Compound & Symmetry & System & Functional & Remark & Result \\
\hline
intermetallic VAu$_6$Cu & #47 & Ag replacing Cu, 1 in 4 & PBEsol & - & unit-cell edge length a 4.002 Å; b-axis length 4.026 Å; c 8.088 Å; average bond length at the dopant site (12 nearest neighbors) 2.877 Å; ΔV$_{atom}$/V$_{atom}$ 0.931 % \\
NbMoSi2C4 & P3m1 & Al substituting for Mo, 1 in 4 & r²SCAN+SOC & - & substitution energy E$_{sub}$ -1.5 eV \\
Mn5Si3-type Zr5Si3 & P63/mcm & Ca substituting for Zr (8-fold site), 10% Ca & HSE06 & - & near-Fermi-level density of states (DOS, window half-width ≈ 0.4 eV) 0.388 states/eV per atom \\
intermetallic V$_4$Mo$_5$ & #139 & (1 0 0) surface, 9.1 Å film & r2SCAN & - & near-Fermi-level density of states (DOS, window half-width ≈ 0.2 eV) 1.287 states/eV per atom \\
CaLaNiCu & Amm2 & (110) surface, 4.3 Å film & optPBE-vdW & doubtful: it includes the strain energy of another functional's geometry & γ$_{surf}$ 0.9 J/m2 \\
intermetallic RhIn$_2$ & #189 & (10-10) surface, 19.2 Å film & HSE06 & - & work function Φ 4.2 eV \\
intermetallic CaMg$_2$Cu$_2$ & #2 & - & PBEsol & - & volume 21 Å³ per atom \\
intermetallic IrPt & - & (001) slab, about 8 Å thick, with Ni for the outermost Ir & HSE06 & - & work function Φ 5.1 eV \\
intermetallic NbW$_2$ & #65 & (0 1 0) surface, 13.5 Å film & SOGGA & - & work function Φ 4.6 eV \\
intermetallic Sc$_5$HfCu$_4$ & #123 & Ta replacing Hf, 1 in 4 & BEEF-vdW & - & near-Fermi-level density of states (DOS, window half-width ≈ 0.4 eV) 0.974 states/eV per atom \\
NbTi$_2$SnS$_8$ (niobium titanium tin sulfide) & #5 & 2D sheet, 3 layers & rVV10 & - & work function Φ 5.9 eV \\
LaB$_7$C & #187 & - & WC & doubtful: the cell and its end members may not have kept one structure & mixing enthalpy with respect to P6/mmm LaC$_8$ and P6/mmm LaB$_8$ -72.11 meV per atom \\
intermetallic CaAuBi & #216 & (1 1 0) surface, 19.4 Å film & LDA & - & near-Fermi-level density of states (DOS, window half-width ≈ 0.2 eV) 0.143 states/eV per atom \\
LiMgInO$_3$ (lithium magnesium indium oxide) & #44 & (0 1 0) surface, 4.3 Å film & SCAN & - & valence band maximum below the vacuum level 5.6 eV \\
ordered Hg$_{0.125}$Zn$_{0.875}$Se & #6 & neutral vacancy on the Se sublattice (site 5 of 8), 32-atom cell & r2SCAN & - & calculated width of the largest electronic gap close to E$_F$ 1.175 eV; calculated E$_{gap}$ (HOMO-LUMO) 1.175 eV \\
BaAuIn2Si & I4mm & - & HSE06 & - & calculated band gap E$_g$ 0.0 eV \\
intermetallic YScZnIn & #216 & - & LDA & - & near-Fermi-level density of states (DOS, window half-width ≈ 0.2 eV) 0.804 states/eV per atom; mean carrier speed at the Fermi energy 2.797 10⁵ m/s \\
Cr$_3$GaHfSe$_8$ (chromium gallium hafnium selenide) & #160 & - & N12-SX & - & calculated width of the largest electronic gap close to E$_F$ 0.515 eV; calculated E$_{gap}$ (HOMO-LUMO) 0.515 eV; maximum atom-resolved spin moment 2.851 μB \\
MgCrP$_2$O$_7$ & #5 & As replacing P, 25% As & revTPSS & - & total spin magnetic moment of the cell 8 μB; maximum atom-resolved spin moment 3.688 μB \\
Sc6GeSe2S3 & C2/m & - & PET-OMat-S (machine-learned potential) & - & G$_H$ 48.24 GPa; VRH-averaged elastic modulus E 121.6 GPa; Poisson's ratio (Hill) 0.260; polycrystalline longitudinal sound velocity 5.896 km s⁻¹; polycrystalline shear wave velocity 3.357 km s⁻¹; Θ$_D$ (elastic) 414.3 K \\
intermetallic Mg$_4$Pd$_3$Cu & #12 & - & PBEsol & - & calculated band gap E$_g$ 0.0 eV \\
Mn$_2$Cr$_3$GaS$_8$ (manganese chromium gallium sulfide) & #166 & Cu replacing Mn, 1 in 4 & MACE-MPA-0 (machine-learned potential) & - & substitution energy E$_{sub}$ 0.3 eV \\
Ga4AsSb3 & P-4m2 & neutral Sb-on-As antisite, 32-atom cell, from the pure elements & r2SCAN & - & ΔE$_f$ 0.3 eV \\
intermetallic CaMg$_6$Zn$_6$ & #191 & - & TM & - & near-Fermi-level density of states (DOS, window half-width ≈ 0.4 eV) 0.308 states/eV per atom \\